First-principles data

SiO2 on Si(001), Si atom (bonded to 3 Si at 2.34 to 2.39 Å; 0.0 Å from the defect's centre; 0.8 Å into the Si from the interface) at a Si dangling bond (backed by three Si, a centre of the Pb family) (charge -1; 0.8 Å into the Si from the interface) in a stack by r²SCAN ΔSCF on HSE06 geometries (remark: atoms' shifts narrowly missed their lab check; one small model of the interface; the frozen core made Si's shifts 12% too large in test molecules) => core-level Si 2p binding-energy shift (relative to the mean line inside the Si without the defect) -1.25 eV